When SrSnHgO2Cl2 [Cm, No. 8] is calculated with mTASK, the calculated VBM–CBM gap is 3.47 eV.
We ran rev-vdW-DF2 on Ga5N3PAs [Imm2, No. 44] and found that its calculated VBM–CBM gap is 0.00 eV.
We ran PBEsol on Cu2CaGeTe4 [I-42m] and found that its calculated VBM–CBM gap is 0.54 eV.
When ZnTl2SnP4 [I-42m, No. 121] is calculated with r2SCAN, the calculated VBM–CBM gap is 0.17 eV.
When CdCN2 (cadmium carbodiimide) [I-42d, No. 122] is calculated with DD-RSH-CAM, the calculated VBM–CBM gap is 5.17 eV.
When Si4C3Ge [Pmm2, No. 25] (+1% biaxial strain in the (001) plane) is calculated with MS-B86bl, the calculated VBM–CBM gap is 0.00 eV.
We ran LDA on Ba2Zn2As2O [I4/mmm, No. 139] and found that its calculated VBM–CBM gap is 0.00 eV.
We ran vdW-DF-C09 on Sc2ZnCdSn2 [Amm2, No. 38] and found that its calculated VBM–CBM gap is 0.00 eV.
We ran GW (G0W0@r²SCAN) on Al4C2SSe [I-4, No. 82] (+1.8% shear strain between [100] and [001]) and found that its calculated VBM–CBM gap is 2.44 eV.
When Al2Ga2GeAs2Se [C2, No. 5] is calculated with RS-DDH, the calculated VBM–CBM gap is 1.68 eV.
When Cd3PBrI2 [Pm] (+0.75% uniaxial strain along [010]) is calculated with mTASK, the calculated VBM–CBM gap is 2.92 eV.
When MgRh2Al [Fm-3m, No. 225] is calculated with N12, the calculated VBM–CBM gap is 0.00 eV.